First-principles data

1. BaGe₃O₉Sn (space group P6̄c2, No. 188), at 8 GPa: PBEsol hole mass (harmonic mean over directions) 3.617 m_e
2. ZrS2 (space group P21/c), -0.75% uniaxial strain along [001]: GFN1-xTB (tight binding) hole mass (harmonic mean over directions) 0.782 m_e, energy relative to the unstrained cell 0.152 meV/atom, uniaxial stress, positive in tension -0.333 GPa